compound	symmetry	system	method	result
trigonal Ba1 Mn1 O6 W1	P312	-	MACE-MPA-0 (machine-learned potential)	C44 26.76 GPa; Poisson's ratio (Voigt–Reuss–Hill average) 0.321; longitudinal acoustic velocity (polycrystalline average) 4.911 km s⁻¹; vt (polycrystal) 2.523 km s⁻¹; θD from the mean sound velocity 338.8 K
triclinic Al1 Ga1 In2 Se4	P1	under biaxial strain of +1.6% in the (010) plane, other dimensions fixed	r²SCAN	calculated band gap 0.60 eV